First-principles data

crystal	space group	system	method	result
Y4N2SeS2	C2/m	-	r2SCAN with spin–orbit coupling	undoped Seebeck coefficient (best conducting, 900 K) 1051 μV/K; undoped Seebeck coefficient (second, 900 K) -585 μV/K; undoped Seebeck coefficient (third, 900 K) -637 μV/K
SrCo2(AsO4)2	P-1	-	r2SCAN+U	mean phonon frequency (Sr) 125 cm-1; mean phonon frequency (Co) 198 cm-1; mean phonon frequency (As) 327 cm-1; mean phonon frequency (O) 455 cm-1
YSc(BO3)2	R-3	holes	r2SCAN with spin–orbit coupling	highest power factor over relaxation time (300 K) 24 ×10¹⁰ W/(m K² s); highest power factor over relaxation time (600 K) 38 ×10¹⁰ W/(m K² s); highest power factor over relaxation time (900 K) 42 ×10¹⁰ W/(m K² s)
Ba2Zn7F18	P-1	-	DFT (r2SCAN)	mean on site force constant (Ba) 79 N/m; mean on site force constant (Zn) 185 N/m; mean on site force constant (F) 102 N/m